{"compound": "monoclinic Ag2HfS8Sc2Zr", "space_group": "C2/m", "method": "hybrid DFT (HSE06)", "mixing energy relative to ScAgZrS4 and ScAgHfS4 in the Imma structure [meV per atom]": 0.043}